DFT results

At the PBE level, FeNi5O6 (C2/m, no. 12) (remark: not the ground state) shows a cell parameter a of 15.58 angstrom, a lattice parameter b of 2.997 angstrom, a lattice constant c of 5.195 angstrom, a D_calc of 6.441 g cm⁻³, an avg. NN distance rNN of 2.095 angstrom and a conventional-cell β of 108.8 deg.

At the HSE06 level, a sheet of Zr2Se3S shows an ionisation energy of 6.27 eV.

At the HSE06@PBE level, NaMgBO3 (C2/c, no. 15) (uniaxial strain ∥ [100]: -1%) shows a calculated energy band gap of 5.40 eV.

At the PBEsol level, CdIn2GeO6 (P-6m2) shows a cell volume per atom of 13.0 Å3/atom.

At the PBE+U level, Ba2Sr3Cr5O15 (P4mm) shows a cell volume per atom of 12.1 Å3/atom.

At the PBEsol level, YSc4N5 (C2/m, no. 12) (ε_biax = +2% in the (001) plane, all other strains zero) shows a calculated energy band gap of 0.00 eV.

At the PBE level, Pt2GeSi (Pm, no. 6) (remark: doubtful: it includes the strain energy of another functional's geometry) shows a heat of formation of -0.56 eV per atom.

According to LDA, Pt3In3BC (Amm2, no. 38) (remark: doubtful) has a density of states within about 0.2 eV of the Fermi energy of 0.346 states/eV per atom.

At the r²SCAN level, Hf6ZrN7 (C2/m, no. 12) (under biaxial strain of +2.4% in the (001) plane) shows a longest Hf–X distance (X = first-shell neighbor) of 2.316 angstrom and an ε⊥ (normal to the (001) plane) of -1.544 %.

According to r2SCAN+rVV10, HfGeSn3S5Se5 (P3m1, no. 156) has a calculated energy band gap of 0.34 eV.

According to PBEsol, SrCeH6 (R-3m, no. 166) ([0001]–[1-100] shear strain: +3.38%) has a maximum site-projected spin moment of 0.146 μB, a strain energy of 1.385 meV atom⁻¹ and a shearing stress (τ) of 1.323 GPa.

At the HSE06@PBE level, K3NaTe2O6 (P-3) shows a calculated energy band gap of 4.83 eV.